Simulation summary

crystal, space group, functional, remark, result
Au (111) on top of Ca2V2O7 (001), -, r2SCAN+rVV10 with HSE06 band edges, this method failed a lab check: a barrier's change between two metals on one substrate, n-type barrier height 1.13 eV; p-type barrier height 3.38 eV
TaFeSi, Pnma, r2SCAN meta-GGA, -, maximum local magnetic moment 2.17 μ_B; J_s 0.00 T; absolute DOS spin polarization at E_F 0.00 %; ferromagnetic stabilization energy relative to the lowest competing magnetic order -81 meV per magnetic atom
Al0.5B0.5O0.33N0.78/GaN insulator-semiconductor interface, -, dielectric-dependent PBE0, a learned potential made the glass, calculated insulator band gap 5.27 eV
"LaAsTe (100)/RbErS2 (0001), fit 2", -, r2SCAN+rVV10 with HSE06 band edges, 4f levels left out, valence band offset (film relative to the substrate) 2.48 eV; conduction band offset (film relative to the substrate) -0.227 eV